First-principles data

1. T-phase (P42/nmc) HfO$_{2}$ (112) film with 8 layers of metal ions and vacuum on both sides, (a, b, c) = (3.6, 3.6, 5.2) Å for indexing, 2:1 Cl-for-O exchange on both faces, 1 O replaced per face per 36 Å² cell: one-shot HSE06 on r²SCAN+rVV10 orbitals and geometries (remark: not checked against measurements) energy of the uncleaved crystal above the bulk monoclinic phase (space group P21/c) 155.5 meV per cation
2. the gas-phase dissociative ionization e⁻ + Co(tBu-dad) → Co + tBu-dad⁺ + 2 e⁻, tBu-dad: 1,4-di-tert-butyl-1,4-diazabutadiene: ωB97M-V//ωB97X-D3(BJ) (remark: not checked against measurements; a ground state's spin is unsure) 0 K thermochemical limit for the reaction 10.44 eV
3. clean GaP(001)-2×4 with mixed dimers, reaction Ga(CH3)3(g) → Ga(CH3)2* + CH3* (dissociative adsorption; Ga(CH3)2 goes to the P atom and CH3 to the Ga atom) at the two atoms of one dimer (bare Ga and bare P), 2.36 nm² cell: rev-vdW-DF2//r²SCAN+rVV10 (remark: not checked against measurements) adsorption energy of the reactant before it reacts (negative values mean binding) -0.73 eV, reaction energy from separated reactants to product -1.20 eV
4. interstitial H in amorphous In-Zn oxide (In:Zn = 2:1), 168-atom sample no. 1: HSE06 + transition-state theory with r²SCAN prefactors (remark: a learned potential made the glass; the activation energy is too high, to judge by measurements) log10 diffusion coefficient (cm²/s) of the defect with charge +1 at T = 100 °C -18.0, log10 diffusion coefficient (cm²/s) of the defect with charge +1 at T = 200 °C -14.2, log10 diffusion coefficient (cm²/s) of the defect with charge +1 at T = 300 °C -11.8, log10 diffusion coefficient (cm²/s) of the defect with charge +1 at T = 400 °C -10.2
5. In-Ga-Zn oxide (amorphous, 1:3:2 metal atomic ratio), O atom (bonded to 1 Ga and 2 Zn; 3.56 Å from the defect) at interstitial H (charge +1; as a hydroxyl; nearest metals Ga at 2.4 Å, Ga at 2.5 Å, Ga at 2.5 Å, Ga at 2.7 Å and In at 3.2 Å): HSE06 on r²SCAN geometries (remark: such values missed their lab check; a learned potential made the glass) NQCC C_Q for ¹⁷O 5.40 MHz
6. Si vacancy near the SiO$_{2}$/4H-SiC interface, with SiO$_{2}$ on both polar faces, 1.3 Å beneath the SiO$_{2}$-covered (000$\bar{1}$) C face of 4H-SiC, interface 2, site coordinated to 4 C: TASK (remark: one site in one model; one charge is only metastable; the defect moves or rebonds away from this site; the same calculation in HSE06 missed its lab check) E(-1/-2) − E$_{V}$ in terms of the 4H-SiC valence band edge 3.25 eV
7. Ga vacancy point defect near the junction of GaN(0001) and Al$_{0.5}$Ga$_{0.5}$N lattice-coherent with it in the plane, 6.0 Å inside Al$_{0.5}$Ga$_{0.5}$N, measured from interface 2 with the N-polar (000$\bar{1}$) face of GaN, bonded to 4 N: r2SCAN meta-GGA (remark: one site in one model; the defect moves or rebonds away from this site; includes a wider rearrangement of the stack; not converged with the cell's size; the same calculation in HSE06 missed its lab check) Hubbard U of the defect level, U_eff, with q = +3 as the middle charge state 0.88 eV
8. gas-phase CoF⁺ production via e⁻ + CoF(NH$_{2}$) → CoF⁺ + NH$_{2}$ + 2e⁻: ωB97M-V//ωB97X-D3(BJ) (remark: not checked against measurements) 0 K thermochemical limit for the reaction 12.15 eV